First-principles data

CaAgSCl in R3m by r²SCAN+rVV10 => CBM effective mass 0.36 m_0
CsGeH₃ in R3m by HSE => CBM effective mass 0.63 m_0
Mg₅SSe₄ in Immm by r²SCAN (remark: doubtful) => CBM effective mass 0.31 m_0
Sb₂O₂S in C2/c by TASK => CBM effective mass 0.41 m_0
Ba₂Ag₅BiSe₆ in C2/m by r²SCAN => CBM effective mass 0.47 m_0
ZnTl₂Se₄ in I4̄2m by r²SCAN => CBM effective mass 0.07 m_0
Zr₂SSe₃ in P3̄m1 by r²SCAN+rVV10 => CBM effective mass 0.50 m_0
Y₃CuO₆ in P1̄ by DFT-LDA => CBM effective mass 2.13 m_0
K₂TeBr₄I₂ in C2/m by optB86b-vdW => CBM effective mass 0.60 m_0
SrAlInSnO₆ in R3 by GGA-PBEsol => CBM effective mass 0.35 m_0
MgBe₂ZnS₄ in P4̄2m by r²SCAN => CBM effective mass 0.50 m_0
SnSiGe₃O₉ in C2 by GGA-PBEsol (remark: doubtful) => CBM effective mass 1.26 m_0
Ca₂Zn₃O₅ in R3m by r²SCAN => CBM effective mass 0.28 m_0
SrAuH₃ in R3m by SG4 (remark: doubtful: the gap is so narrow that the bands may be inverted) => CBM effective mass 0.26 m_0
MgAgGaSe3 in Cm by rMS-RPBEl => CBM effective mass 0.13 m_0
MgCd₂Zn₂Se₅ in I4̄m2 by GGA-PBEsol => CBM effective mass 0.09 m_0